Computed values

| formula | space group | theory | result | expt. |
|---|---|---|---|---|
| monoclinic rubidium magnesium protactinium selenide Rb₂MgPaSe₄ | P2/m, monoclinic | r²SCAN+rVV10 | electron mass (at 10° from [101]) 21 m_e | - |
| tetragonal Ir₄Al intermetallic | I4/m, tetragonal | r²SCAN | states at Fermi level with spin-orbit coupling 0.89 per eV per atom; cohesive energy with spin-orbit coupling 6.15 eV/atom | - |
| CuCl | Pa-3 | r²SCAN | energy above hull 77 meV/atom; cohesive energy 3.13 eV/atom; density 4.76 g/cm³ | CuCl (F-43m): cohesive energy = 143 kcal/mol (four-coordinate structure); CuCl (sphalerite, F-43m): density = 4.139 g/cm³ (298 K, X-ray density) |
| monoclinic cesium mercury uranium chloride Cs₂HgUCl₆ | P2₁/m, monoclinic | r²SCAN+rVV10 | mean Bader charge (Cs) 0.88 e; mean Bader charge (Hg) 0.02 e; mean Bader charge (U) 2.37 e; mean Bader charge (Cl) -0.69 e | - |
| hexagonal Ni₃Pt intermetallic | P6₃/mmc, hexagonal | r²SCAN | calculated band gap with spin-orbit coupling 0.00 eV | - |
| Mn5(HAsO4)2(AsO4)2·4H2O | C2/c | r²SCAN+U | electrons per atom (filled shells, As 4p) 1.2; band centre from the valence band top (filled shells, As 4p) -5.96 eV; electrons per atom (filled shells, O 2p) 5.1; band centre from the valence band top (filled shells, O 2p) -4.13 eV | - |
| cubic cadmium uranium fluoride CdUF₆ | Fm3̄m, cubic | HSE06 | sizes of the largest moments within atomic spheres (U) 1.67 μB | - |
| orthorhombic lanthanum titanium nitride LaTiN₂ | Pmmn, orthorhombic | r²SCAN | wavelength (dip in reflectance) 510 nm; reflectance (dip in reflectance) 15 % | - |
| monoclinic cesium praseodymium erbium telluride Cs₃PrEr₂Te₆ | C2/m, monoclinic | r²SCAN+rVV10 shifted to the HSE06 gap | refractive index at 589 nm (perpendicular to the ab plane) 2.62; refractive index at 589 nm (along b) 2.84; refractive index at 589 nm (along a) 2.84 | - |
| Ca3Sn4 | Immm | r²SCAN | colour CIELAB (L*) 72; colour CIELAB (a*) 0.00; colour CIELAB (b*) -5; colour CIELAB (C*) 5 | - |
| orthorhombic AuSn intermetallic | Cmcm, orthorhombic | r²SCAN | colour CIELAB (L*) 91; colour CIELAB (a*) 2; colour CIELAB (b*) 8; colour CIELAB (C*) 8 | - |
| HgCr4Se8 | F-43m | r²SCAN | formation energy -0.66 eV per atom | - |
| tetragonal Sr₂Pt₄SbAs₃ | P4̄m2, tetragonal | r²SCAN | mean Bader charge (Sr) 1.45 e; mean Bader charge (Pt) -0.79 e; mean Bader charge (Sb) 0.41 e; mean Bader charge (As) -0.05 e | - |
| ReN2 | P21/c | r²SCAN | formation energy 0.03 eV per atom | - |
| tetragonal scandium silver arsenide ScAgAs₂ | P4/nmm, tetragonal | r²SCAN | mean Bader charge (Sc) 1.64 e; mean Bader charge (Ag) 0.02 e; mean Bader charge (As) -0.83 e | - |
| tetragonal LaMgCu₂Zn intermetallic | I4̄m2, tetragonal | r²SCAN | absorption of a small sphere in water (400 to 700 nm) 25 μm²/μm³; absorption of a small sphere in water (700 to 1350 nm) 4.3 μm²/μm³ | - |
| orthorhombic SnClF | Pnma, orthorhombic | r²SCAN+rVV10 shifted to the HSE06 gap | refractive index at long wavelengths 2.00; electronic permittivity 3.99; refractive index at 589 nm 2.06; birefringence at long wavelengths 0.103; birefringence at 589 nm 0.119; Abbe number 21 | - |
| PtAs2 | Pa-3 | r²SCAN | electron density of states mass 0.44 m_e; effective density of conduction states at 300 K 7.4e+18 per cm³; distance to the next conduction band 0.00 eV; hole mass 0.21 m_e; hole density of states mass 1.2 m_e; effective density of valence states at 300 K 3.5e+19 per cm³ | - |
| monoclinic LiSmP₄O₁₂ | C2/c, monoclinic | r²SCAN | bulk modulus 60 GPa | - |
| Cd2ClF3 | Cmcm | r²SCAN | formation energy -2.16 eV per atom | - |
| Sr2Al7Sn | P-4m2 | r²SCAN | unscreened plasma energy of free electrons 4.84 eV; least unscreened plasma energy over polarisations 1.96 eV; lowest plasmon 12.69 eV; sunlight absorbed by an opaque piece 37 %; daylight through a 10 nm film 13 %; width of hyperbolic range 0.20 eV | - |
| triclinic Ag₃(PO₄)₂ | P1, triclinic | r²SCAN | distance to the next valence band of its spin 0.03 eV | - |
| La5Ru2 | C2/c | r²SCAN | bulk modulus 40 GPa | - |
| orthorhombic CaPd₆Bi₆ intermetallic | Immm, orthorhombic | r²SCAN | volume 22.0 Å³ per atom | - |